First-principles data

* Hg2Al3GaSe4Te4 in C2, no. 5: r²SCANh (remark: doubtful: it includes the strain energy of another functional's geometry) mixing enthalpy with respect to C2 HgGa2Se2Te2 and C2 HgAl2Se2Te2 0.102 meV per atom